{"compound": "amorphous ternary oxide containing indium and gallium in a mole ratio of 1 to 2", "system": "O atom (of a hydroxyl; neighbours Ga at 1.93 Å (which has 4 O), In at 2.28 Å (7 O); H at 1.003 Å; 1.0 Å from the defect) at interstitial H (charge -1; as a hydroxyl; nearest metals Ga at 2.4 Å, In at 2.6 Å, Ga at 2.7 Å, Ga at 2.8 Å and Ga at 3.1 Å)", "method": "HSE06 ΔSCF on r2SCAN geometries", "remark": "a learned potential made the glass; metals trap two of the electrons, and in HSE06 such forms are almost never as stable as charge +1; includes a lasting rearrangement of the glass; without the cell's charged background, about 0.2 eV higher per unit of positive charge", "core-level O 1s binding-energy shift (relative to its element's mean in the defect-free film) [eV]": 0.81}